Computed values

- Ni2Mn8N9 (Cmmm): r²SCAN rigidity modulus 114 GPa, Young's modulus of elasticity 289 GPa
- InSnBi (P63/mmc): r2SCAN+rVV10 rigidity modulus 20 GPa, Young's modulus of elasticity 54 GPa
- strontia (P63/mmc, #194): r2SCAN+rVV10 rigidity modulus 53 GPa, Young's modulus of elasticity 134 GPa; vs lab value: SrO (cubic, Fm-3m): shear modulus = 59 GPa (293 K, polycrystal average from single-crystal data), Young's modulus = 143 GPa (polycrystal, 293 K, isotropic average from single-crystal data)
- Rb7Pb7O12B (R3, #146): r²SCAN rigidity modulus 11 GPa, Young's modulus of elasticity 27 GPa
- trechmannite (AgAsS2): r2SCAN+rVV10 rigidity modulus 16 GPa, Young's modulus of elasticity 41 GPa
- SnAlF5 (P21/c, #14): r²SCAN rigidity modulus 19 GPa, Young's modulus of elasticity 45 GPa
- Sr6K13O6 (P4/mmm, #123): r²SCAN rigidity modulus 6 GPa, Young's modulus of elasticity 15 GPa
- Ga4Na3CsSb16 (Pm, #6): r2SCAN+rVV10 rigidity modulus 16 GPa, Young's modulus of elasticity 40 GPa
- NaGeB3 (Pa-3, #205): r²SCAN rigidity modulus 86 GPa, Young's modulus of elasticity 202 GPa
- Au2Ta (P6/mmm, #191): r2SCAN+rVV10 rigidity modulus 70 GPa, Young's modulus of elasticity 189 GPa
- SrYTiN3 (C2/c): r²SCAN rigidity modulus 56 GPa, Young's modulus of elasticity 143 GPa
- Cu4Tl3KO4 (C2, #5): r2SCAN+U rigidity modulus 11 GPa, Young's modulus of elasticity 28 GPa